Computed values

B4PAsSb2 (space group Amm2)
functional: PBEsol
remark: doubtful
static dielectric constant: 11

paratellurite (TeO2), under biaxial strain of -1% in the (110) plane
functional: PBEsol
static dielectric constant: 27
measured: unstrained TeO2 (P41212): static permittivity 23.4 (single crystal, 298 K)

K2HfWO6 (space group Fm-3m)
functional: PBEsol
static dielectric constant: 91

K2NaSbS2Se2 (space group Fmm2)
functional: r2SCAN
static dielectric constant: 8

RbAgZnS2 (space group C2/c)
functional: r2SCAN
static dielectric constant: 13

AuRhS2 (space group R-3m)
functional: PBEsol
remark: doubtful
static dielectric constant: 15

In2Al2P3As (space group P3m1), constrained to the Ga2Al2P3As lattice
functional: r2SCAN
static dielectric constant: 10

SrPdCl6 (space group R-3)
functional: N12
static dielectric constant: 8

Mg2SiO4 (space group I-42d), at a pressure of 1.5 GPa
functional: r2SCAN+D3(BJ)-ATM
static dielectric constant: 9
measured: Mg2SiO4 (Pnma) at ambient pressure: static permittivity 6.22

CaPtAs2O8 (space group C2/m), under biaxial strain of +2% in the (001) plane
functional: PBEsol
static dielectric constant: 11

CaIn2PbBr6 (space group R3), +1.5% [0001] uniaxial strain
functional: PBEsol
static dielectric constant: 14

Sc3In3Ga2N8 (space group P2/m), under biaxial strain of -2.4% in the (010) plane
functional: PBEsol
static dielectric constant: 51

BeNa2SnS4 (space group I-4)
functional: r2SCAN
static dielectric constant: 8

Be2Si2BiSb3 (space group C2)
functional: PBEsol
remark: doubtful
static dielectric constant: 15

Na3AuTe2 (space group R-3c)
functional: r2SCAN+D4
static dielectric constant: 9

SrPdH4 (space group Immm)
functional: PBEsol
static dielectric constant: 12

BaSr2Ca2O5 (space group C2/m)
functional: PBEsol
static dielectric constant: 31

BaMgTe2 (space group Cm)
functional: r2SCAN
static dielectric constant: 16

CsZnInBr6 (space group P312)
functional: PBEsol
static dielectric constant: 8

NaCuC2 (space group P4/mmm), +1% strain along the [100] axis, no transverse cell relaxation
functional: PBEsol
remark: doubtful
static dielectric constant: 7

zinc-blende BeSe
functional: PBEsol+D3(BJ)
static dielectric constant: 8

Ga2CS (space group I-42d), under biaxial strain of -3.6% in the (100) plane
functional: PBEsol
static dielectric constant: 13

InAl3PAs3 (space group Pmm2), at a pressure of 8 GPa
functional: r2SCAN
static dielectric constant: 10

YAgSe2 (space group C2/m), under biaxial strain of +1% in the (010) plane
functional: PBEsol
static dielectric constant: 15

CsRbO2 (space group C2221)
functional: r2SCAN
static dielectric constant: 7

BeCdSe2 (space group Pmc21)
functional: PBEsol
static dielectric constant: 10

alpha-V2O5, under biaxial strain of +1% in the (001) plane
functional: PBEsol
remark: doubtful: two programs disagree under PBEsol
static dielectric constant: 20
measured: unstrained V2O5 (Pmmn): static permittivity 14

Rb3CuI2 (space group Immm)
functional: PBEsol
static dielectric constant: 6

alpha-Si3N4
functional: PBEsol
static dielectric constant: 8
measured: static permittivity 7.68 (α, CVD, at 35 GHz, density 3.15 g/cm3)

Ga3YN4 (space group R3m)
functional: PBEsol
static dielectric constant: 13

Ba2AlNbO6 (space group P4/mmm)
functional: PBEsol
remark: doubtful
static dielectric constant: 208

SrRuZnH6 (space group R3m)
functional: PBEsol
static dielectric constant: 19